Simulation summary

Compound & Case & Theory & Remark & Binding energy (positive if bound) relative to interstitial F 5.2 Å into the GaN (Fermi level at the VBM of GaN) [eV] & Binding energy (positive if bound) relative to interstitial F 5.2 Å into the GaN (Fermi level at mid-gap of GaN) [eV] & Binding energy (positive if bound) relative to interstitial F 5.2 Å into the GaN (Fermi level at the CBM of GaN) [eV] \\
\hline
dangling bond on a Ga atom bonded to three N, with F added, near the interface of SiO$_2$ on GaN(1$\bar{1}$00) & 0.7 Å from interface 2 on the GaN side & DFT-r2SCAN & one site in one model; the site was built around H, so may be tight; a lower structure may be missing; not checked against measurements & 3.28 & 3.28 & 3.16 \\